Calculated properties

Formula	Space group	Functional	Fraction of hole scattering due to polar phonons in the pure crystal at 600 K [%]	AMSET p-type PF_best/PF_worst at 600 K and the optimal doping for the best axis	Doping-optimised p-type AMSET power factor along the most favourable axis at 600 K [μW/(cm K²)]	AMSET-predicted p-type electrical conductivity at a carrier density of 10¹⁹ cm⁻³ and T = 600 K [S/cm]	μh (p = 10¹⁹ cm⁻³, 600 K, AMSET) [cm² V⁻¹ s⁻¹]
Ga2SiSe	No. 122	AMSET without the carriers' screening of phonons (r2SCAN's bands fitted to HSE06's, with spin-orbit coupling)	88	1.0	47.8	53	33
Cu2SiS3	No. 36	AMSET without the carriers' screening of phonons (r2SCAN's bands fitted to HSE06's, with spin-orbit coupling)	95	4.0	26.0	32	20
Hg2Zn2TeSe3	C2	AMSET without the carriers' screening of phonons (r2SCAN's bands fitted to HSE06's, with spin-orbit coupling)	96	1.1	10.4	24	15
Ga4GeSb2Se	No. 121	AMSET without the carriers' screening of phonons (r2SCAN's bands fitted to HSE06's, with spin-orbit coupling)	85	1.1	35.0	153	96
ZnBe2Te3	No. 9	AMSET without the carriers' screening of phonons (r2SCAN's bands fitted to HSE06's, with spin-orbit coupling)	92	1.0	16.6	73	45
MgCdZn2Te4	No. 121	AMSET without the carriers' screening of phonons (r2SCAN's bands fitted to HSE06's, with spin-orbit coupling)	95	1.0	11.6	28	17
Cd5SeS4	No. 160	AMSET without the carriers' screening of phonons (r2SCAN's bands fitted to HSE06's, with spin-orbit coupling)	86	8.8	3.7	12	8
HgCd3Te4	No. 215	AMSET without the carriers' screening of phonons (r2SCAN's bands fitted to HSE06's, with spin-orbit coupling)	94	1.0	10.3	31	20
AgZn2GaS4	No. 121	AMSET without the carriers' screening of phonons (r2SCAN's bands fitted to HSE06's, with spin-orbit coupling)	94	1.2	12.2	8	5
HgZn4S5	No. 160	AMSET without the carriers' screening of phonons (r2SCAN's bands fitted to HSE06's, with spin-orbit coupling)	91	141.8	7.4	5	3
Ga4SiSb2Se	No. 121	AMSET without the carriers' screening of phonons (r2SCAN's bands fitted to HSE06's, with spin-orbit coupling)	86	1.1	33.1	146	91
Cd5Te4S	No. 160	AMSET without the carriers' screening of phonons (r2SCAN's bands fitted to HSE06's, with spin-orbit coupling)	92	3.0	4.9	40	25